At the PBEsol level, Ga4As3Bi [Pmm2] (under an applied pressure of 6 GPa) shows a longest distance from As to its first shell of neighbours of 2.420 Å and a change in volume of -7.908 %.
At the r2SCAN level, InAlAsSb [Pm] (+1.5% strain applied along the [100] axis) shows a longest distance from As to its first shell of neighbours of 2.723 Å.
According to PBE, CuGaAsCl [I2_12_12_1] (under an applied pressure of 2 GPa) has a longest distance from As to its first shell of neighbours of 2.387 Å and a change in volume of -4.993 %.
At the PBEsol level, RbKAs2F12 [P-1] (+0.8% biaxial strain in the (001) plane) shows a longest distance from As to its first shell of neighbours of 1.756 Å and a strain normal to the (001) plane of -0.566 %.